DFT results

When L10 AuAg [P4/mmm, #123] (-1.5% uniaxial strain along [100]) is calculated with EAM (force field), the energy relative to the unstrained cell is 1.470 meV/atom and the uniaxial stress, positive in tension is -1.936 GPa.
We ran Tersoff (force field) on silica [P1, #1] (-1% biaxial strain in the (001) plane) and found that its energy relative to the unstrained cell is 1.001 meV/atom and its mean in-plane stress, positive in tension is -0.847 GPa.
When a sheet of ScSb3Se2Te4 (+2.4% uniaxial strain in its plane, at right angles to a shortest lattice vector) is calculated with PET-OMAD-S+D3(BJ) (machine-learned potential), the energy relative to the unstrained cell is 2.372 meV/atom and the uniaxial stress, positive in tension is 1.090 N/m.
We ran DFT (LDA) on Cd4SSe2Te [Pm] (+2% biaxial strain in the (001) plane) and found that its energy relative to the unstrained cell is 5.256 meV/atom and its mean in-plane stress, positive in tension is 1.489 GPa.
We ran PET-OMat-S (machine-learned potential) on PbSi₅N₈ [R3̄m, #166] (+1.5% biaxial strain in the (0001) plane) and found that its energy relative to the unstrained cell is 7.802 meV/atom and its mean in-plane stress, positive in tension is 8.407 GPa.
When GaAl₂As₃ [P3m1, #156] (+2% biaxial strain in the (11-20) plane, other dimensions held) is calculated with DFT-PBEsol, the energy relative to the unstrained cell is 9.437 meV/atom and the mean in-plane stress, positive in tension is 3.201 GPa.
We ran DFT (LDA) on In₃PAsSb [P3m1, #156] (+4.5% shear strain between [1-100] and [0001]) and found that its energy relative to the unstrained cell is 3.999 meV/atom and its shear stress is 0.989 GPa.
When a nanosheet of gallium telluride (-2% biaxial strain in its plane) is calculated with DFT-r2SCAN, the energy relative to the unstrained cell is 8.063 meV/atom and the mean in-plane stress, positive in tension is -1.764 N/m.
When WRe [Cmmm, #65] (-2% biaxial strain in the (100) plane) is calculated with SevenNet-l3i5 (machine-learned potential), the energy relative to the unstrained cell is 7.195 meV/atom and the mean in-plane stress, positive in tension is -3.441 GPa.
When YScInN₃ [P3m1, #156] (-1.6% biaxial strain in the (11-20) plane) is calculated with MACE-MPA-0 (machine-learned potential), the energy relative to the unstrained cell is 7.109 meV/atom and the mean in-plane stress, positive in tension is -5.525 GPa.
When titanium nitride (+1.5% biaxial strain in the (001) plane) is calculated with GFN1-xTB (tight binding), the energy relative to the unstrained cell is 5.366 meV/atom and the mean in-plane stress, positive in tension is 5.386 GPa.
When GaAlO₃ [R32, #155] (+3% shear strain between [11-20] and [1-100]) is calculated with PET-OMat-S (machine-learned potential), the energy relative to the unstrained cell is 3.243 meV/atom and the shear stress is 3.655 GPa.
We ran PET-OMat-S (machine-learned potential) on CsCl-type HgMn (+1% uniaxial strain along [001]) and found that its energy relative to the unstrained cell is 0.140 meV/atom and its uniaxial stress, positive in tension is 0.192 GPa.
When WMoSe4 [P-6m2] (-1.2% biaxial strain in the (0001) plane) is calculated with GFN1-xTB (tight binding), the energy relative to the unstrained cell is 3.064 meV/atom and the mean in-plane stress, positive in tension is -2.168 GPa.
When Cd₄SbB₃O₁₀ [Cm, #8] (-3% biaxial strain in the (010) plane) is calculated with MACE-MPA-0 (machine-learned potential), the energy relative to the unstrained cell is 12.20 meV/atom and the mean in-plane stress, positive in tension is -5.281 GPa.
When Hg₂P₃Cl [C2/c, #15] (+1.6% uniaxial strain along [100]) is calculated with DFT-PBEsol, the energy relative to the unstrained cell is 0.775 meV/atom and the uniaxial stress, positive in tension is 0.734 GPa.